Within r2SCAN, an O atom (bonded to 4 Zn; to 1 In and 3 Zn without the defect; 3.14 Å from the defect) at interstitial H (charge -1; as a hydroxyl; nearest metals Ga at 2.5 Å, Zn at 2.7 Å, Ga at 2.8 Å, Zn at 2.9 Å and In at 2.9 Å) in amorphous 1:3:6 indium-gallium-zinc oxide (remark: such values missed their lab check; a learned potential made the glass; metals trap two of the electrons, and in HSE06 such forms are almost never as stable as charge +1; includes a lasting rearrangement of the glass; the sign means little, as η is near 1) is found to have a ¹⁷O quadrupole coupling constant (C_Q) of -1.80 MHz and a quadrupole asymmetry parameter η of 0.90.
SiHCl3 adsorbed on Si-terminated TaSi2(10-12) precovered with 17.7 Ta per nm² (1.53 nm² cell) was studied in rev-vdW-DF2 (remark: an adsorbed state may be short-lived; it may split as it lands; the layer has a lower arrangement that the search missed), where its shortest Cl–Ta bond length between adsorbate and surface equals 2.58 Å, its longest intra-adsorbate Cl-Si bond length equals 2.12 Å and its r(Si–H) within the adsorbate equals 1.48 Å.
Within r2SCAN+rVV10, a loss peak (mostly the O-H stretch of weakly hydrogen-bonded OH bonded to Si) in the infrared difference spectrum (after less before, reacting groups only, field normal to the surface, 20 cm-1 line width) of the step O-HfCl3* + MeNH2 → O-HfCl2(NHMe)* + HCl (earlier: HfCl4 binds at O-H and loses Cl as HCl) on α-cristobalite SiO2(101) surface with 4.9 single silanol groups per nm² (cell area 1.6 nm²) (remark: not checked against measurements; the product may have lower forms) is found to have a lost infrared intensity, normalised to one cell and quoted for a single line of matching height of 73 km/mol.
Ga on Zr's site next to Hf on Zr's site in monoclinic ZrO2 (P21/c) (charge 0, spin 1/2, about C1 symmetry, nucleus: O with 1 Ga at 1.91 Å and 2 Zr at 2.03 to 2.15 Å, 2.74 Å from the atom with the most spin) was studied in HSE06 (remark: a lower, rearranged state exists), where its site-projected net spin of p character (PAW sphere) equals 0.016 electrons.
Within optB88-vdW//rev-vdW-DF2, cyclo[C(CHC)CCCHCH] adsorbed on the (10-15) face of Ru carrying an O precoverage of 8.9 per nm² (surface cell area 1.35 nm²) (remark: the same calculation in rev-vdW-DF2 missed its lab check on clean surfaces; the layer rearranges into a higher form than its reference, and a lower one may exist; the search may have missed a lower arrangement of the layer) is found to have a ΔEf [CH4(g)/H2(g) reference] of 8.62 eV and a change in E_ads with respect to the pristine surface (positive = less strongly bound) of 1.77 eV.
the homogeneous gas reaction in which SiH2Br2 and AlH3 swap ligands to yield SiH3Br and AlH2Br was studied in CCSD(T)//ωB97X-D3(BJ) (remark: not checked against measurements), where its ΔH of reaction at 298 K equals -76.7 kJ mol⁻¹.
A pair made of Si on the Zn site and Na on the Zn site in wurtzite zinc(II) oxide (P63mc) (charge +1, C1 symmetry, local vibrational mode: the highest of 4, mainly a stretch of O-Si) was studied in r2SCAN, where its fraction of the mode's kinetic energy on one O atom 1.63 Å from the defect Si atom equals 0.54, its KE(defect Si)/KE(mode) equals 0.42 and its inclination to the c axis of the motion of the silicon atom in the defect equals 69 degrees.
Within PBEsol ΔSCF on r2SCAN+rVV10 geometries, a Zn atom (in C2H5Zn; bonded to C, and to 3 S of the surface) of the adsorbed product of the step S-H* + ZnEt2 → S-ZnEt* + C2H6 on zb-ZnS(110) with one H2S per outermost Zn, 1/3 dissociated into SH + H (surface concentration Γ = 0.82 nm⁻²) (remark: not checked against measurements; the surface is metastable, as it has a lower form; the product may have lower forms) is found to have a Zn 2p3/2 XPS shift relative to Zn bonded to 2 C in diethylzinc vapor of -2.50 eV.
Within r2SCAN ΔSCF on r2SCAN+rVV10 geometries, an O atom (bonded to H and C, and to Al of the surface) of intact adsorbed EtOH on bare amorphous Al2O3 substrate (surface concentration Γ = 0.90 nm⁻²) (remark: one small patch, and a learned potential made the glass; at best metastable, as a reacted form is lower) is found to have an O 1s core-level binding energy (CLBE, from the surface's pre-adsorption vacuum level, aligned to one measured peak) of 540.52 eV, a ΔEB(O 1s) relative to the substrate line of 3.65 eV, an O 1s initial-state shift vs. the substrate line of 2.70 eV and a final-state contribution to the O 1s core-level shift relative to the substrate peak of 0.95 eV.
the gas-phase dissociative ionization e⁻ + S(NEt2)2 → S(NEt2) + NEt2⁺ (rearranged) + 2 e⁻ was studied in B2GP-PLYP-D3(BJ)//ωB97X-D3(BJ) (remark: not checked against measurements), where its thermodynamic threshold energy at 0 K equals 6.98 eV.
Sn on the P site in zinc-blende indium(III) phosphide (q = -1) was studied in r2SCAN + T-matrix (remark: not checked against measurements; the defect's scattering is probably a little low; a charged defect's resonance can depend on the cell's size), where its lowest-lying phonon scattering resonance frequency, phase-shift derived, sharp or broad equals 1.5 THz.
oxygen vacancy near the SiO2/GaN(1-100) interface (0.7 Å into the amorphous SiO2 from interface 1, at a site bonded to 1 Ga + 1 Si, Fermi level at the VBM of GaN, against O2 molecules) was studied in HSE06 (remark: one site in one model; not checked against measurements), where its ΔEf, charge state +2 equals 2.42 eV, its ΔEf, charge state +1 equals 2.74 eV and its ΔEf, charge state 0 equals 3.94 eV.
Cu on N's site in TaN (P-62m) was studied in RPBE on r2SCAN geometries (remark: not checked against measurements; may not be converged with the cell's size), where its E_sol(Cu) vs. bulk Cu and N2 equals 6.56 eV.
Within HISS, a pair made of a vacancy on the N sublattice and a vacancy on the Al sublattice in wurtzite aluminum nitride (P63mc) (total magnetization (μB): 1 for q = +1, 0 for q = 0, metastable minimum for q = 0) is found to have a configuration-coordinate difference ΔQ between the q = +1 and q = 0 equilibrium geometries of 1.25 amu^½ Å and a largest shift in atomic position between the relaxed +1 and 0 charge states of 0.12 Å.
the aqueous cleavage of the Sn-O bond of Sn(OH)3-OIn(OH)2(H2O) (a cluster model of an oxide of In, Ga, Zn or Sn, such as IGZO or ITO) by acid hydrolysis with H3O⁺ (microsolvated by 3 additional H2O, c(etchant) = 1 mol/L, bond hydrolysis) was studied in ωB97M-V/SMD//B3LYP-D4 (remark: this method missed its lab check; includes the metal's uptake of water; the metal may hold too few waters; forms with a further bridge, which can be much lower, were left out), where its electronic energy of the reactant complex relative to the isolated reactants equals -199.3 kJ mol⁻¹, its electronic energy of the transition state relative to the separated reactants (Sn-O breaks and H transfer) equals -145.4 kJ/mol and its product complex (PC) electronic energy relative to infinitely separated reactants equals -169.6 kJ mol⁻¹.
A pair made of a vacancy on the Ru sublattice and B at an interstitial site in RuSi (ruthenium monosilicide) (Pm-3m) was studied in RPBE + defect scattering theory (remark: not checked against measurements), where its dρ_0/dc (c → 0) equals 11.9 μΩ cm per at.%.
Within LAK on r2SCAN geometries, an O atom (bonded to 2 In and 1 Ga at 1.84 to 2.24 Å) in amorphous In-Ga-Zn oxide (In:Ga:Zn = 10:1:1) (defect-free, quenched sample 7) (remark: such values missed their lab check; a learned potential made the glass) is found to have a ¹⁷O quadrupole coupling constant (C_Q) of 4.72 MHz.
a single W adatom at a close-packed step on vicinal Pd(100) was studied in r2SCAN+rVV10 (remark: this method missed its lab check on barriers; the adatom is metastable, as it's lower once it enters or rearranges the surface; the slab's magnetism may be an artefact), where its Ed for hopping along the lower side of the step edge equals 1.188 eV.
Interstitial Ti in MgZn3Se4 (P-43m) (an ordered alloy) was studied in r2SCAN (remark: the spin is unsure; a lower state may be missing), where its μ_Ti in the PAW sphere at defect charge state q = +1 equals 1.99 Bohr magnetons.
An O atom (bonded to 2 In and 1 Zn; 3.06 Å from the defect) at an O vacancy with one H 2.5 Å away (charge -1; as H on metal; the missing O was bonded to 3 In and 1 Zn; the metals nearest to the vacant site are In at 1.6 Å, In at 1.8 Å, Zn at 2.7 Å, In at 2.7 Å and In at 3.3 Å) in amorphous 5:1:3 indium-gallium-zinc oxide was studied in r2SCAN (remark: such values missed their lab check; a learned potential made the glass; metals trap two of the electrons, and in HSE06 such forms are almost never as stable as charge +1), where its ¹⁷O quadrupole coupling constant (C_Q) equals 4.46 MHz and its quadrupole asymmetry parameter η equals 0.40.
the reaction Ir(EtCp)(chd)* → Ir(chd)* + (EtCp)* on Ir(111) precovered with 7.4 O per nm² (1.61 nm² cell, chd: 1,3-cyclohexadiene) was studied in optB88-vdW//rev-vdW-DF2 (remark: the same calculation in rev-vdW-DF2 missed its lab check on clean surfaces' barriers; only an estimate, as no saddle converged; it binds differently on the clean surface; the clean surface's value is doubtful), where its transition-state energy relative to that on the clean surface, both referenced to the gas phase equals 0.07 eV.
Within binary-encounter-Bethe (BEB) theory on G0W0 levels//ωB97X-D3(BJ), gaseous SiH(OH)2 (name: hydridodihydroxosilicon) (remark: not checked against measurements) is found to have an electron kinetic energy at the ionisation cross-section peak (E_peak) of 80 eV.
Within r2SCAN, a pair made of a vacancy on the Mo sublattice and Cl on the S site in 2H-molybdenum disulphide (2H stacking, cell parameters taken from experiment, defect charge -3) is found to have a ⟨q_Bader⟩ over 2 S atoms at 3.5 Å from the defect centre of -0.60 e, a ⟨q_Bader⟩ over 2 S atoms at 4.0 Å from the defect centre of -0.65 e and a ⟨q_Bader⟩ over 2 Mo atoms at 4.1 Å from the defect centre of 1.31 e.
subsurface interstitial N under the Al/Ru-terminated RuAl(110) surface (1.3 N atoms/nm², most stable site up to 2.15 Å deep) was studied in r2SCAN+rVV10 on rescaled rev-vdW-DF2 geometries (remark: the same calculation in rev-vdW-DF2 missed its lab check on pure metals; the slab may have a lower magnetic state), where its formation energy of absorbed N from gas-phase NH3 with 3/2 H2(g) as by-product (negative means exothermic) equals 1.32 eV and its relative energy vs. surface N equals 1.33 eV.
Within HISS, Ni on the Sn site in rutile stannic oxide (P42/mnm) (μ_tot(q = +1) = 1 μB, μ_tot(q = 0) = 0 μB) (remark: such values missed their lab check) is found to have a vertical PL energy, conduction band electron captured by the defect at q = +1 of 1.81 eV and a vertical optical transition energy for hole ionization at q = +1 of 2.24 eV.
Within RPBE on r2SCAN geometries, Ca diffusing by the vacancy mechanism in WSi2 (tungsten disilicide) (I4/mmm) (replacing silicon, with a silicon-site vacancy as its partner) (remark: not checked against measurements; activation energies built on it missed their lab check) is found to have a migration energy in the (001) plane of 1.37 eV, an upper bound on the 3D migration barrier of 2.20 eV and an energy of the highest solute–vacancy exchange transition state above the lowest-energy solute–vacancy pair of 0.13 eV.
C on Ge's site next to Si on Ge's site in diamond-cubic Ge (Fd-3m) (at the measured lattice, charge 0, C3v symmetry, local vibrational mode: the highest of 4, mainly a stretch of Si-C) was studied in RPBE, where its vibrational wavenumber in the harmonic approximation using a cell with 64 sites and a single k point equals 598 cm-1.
Within r2SCAN+rVV10, the reaction N2H4(g) → N2H3* + H* (dissociative adsorption; N2H3 goes to the In atom and H to the N atom) at two bonded surface atoms (bare In and bare N) on clean InN(10-10) surface (1.61 nm² surface cell) is found to have a difference in zero-point energy between the transition state and the adsorbed state of -0.12 eV, a change in the transition-state energy on including ZPE, versus separated reactants of -0.05 eV, a ΔZPE_ads before reaction of 0.06 eV and a ZPE correction to the reaction energy, separated reactants → product of 0.05 eV.
Within DD-PBE0 on HSE06 geometries, a pair made of In on the Ga site and Ca on the Ga site in wurtzite gallium(III) nitride (P63mc) (charge 0, spin 1/2, about C1 symmetry, nucleus: Ga with 4 N at 1.92 to 1.98 Å, 1.98 Å from the atom with the most spin) is found to have a ⁶⁹Ga quadrupole coupling constant of 24.8 MHz and an atomic spin population (Voronoi partitioning) of -0.005 electrons.
Within PBEsol on rescaled r2SCAN geometries, a substrate-free layer, 0.71 nm thick, parallel to the (0001) plane of WC (tungsten carbide) (P-6m2) (5 atomic layers, W-terminated on both sides, ordered F adlayer of 6.8 atoms/nm² on the top surface) (remark: not checked against measurements) is found to have a fluorine adsorption energy ΔE_ads per adatom (referenced to ½ F2, negative if favorable, without zero-point correction) of -3.78 eV.
Within HSE06, W on Mo's site in a stack of monoclinic HfO2(010) between Mo(110) electrodes with 5.6 more O per nm² (outermost electrode layer at interface 1, site coordinated by 9 Mo + 2 O, 9.4×10¹³ cm⁻²) (remark: one site in one model; a hybrid's energy for a metal is a doubtful reference; not checked against measurements) is found to have a formation energy at the electrode's Fermi level (against bcc W and bcc Mo) of 0.29 eV.
A Si atom (bonded to 1 O at 1.64 Å and 3 Si at 2.34 to 2.38 Å; 3.2 Å from the defect's centre; 1.0 Å into the Si from the interface) at interstitial H (charge +1; 1.7 Å into the Si from the interface) in a stack of SiO2 on (110)-oriented Si was studied in r2SCAN ΔSCF on HSE06 geometries (remark: atoms' shifts narrowly missed their lab check; one small model of the interface; the frozen core made Si's shifts 12% too large in test molecules), where its defect-induced shift in the Si 2p binding energy of the same atom equals 0.62 eV.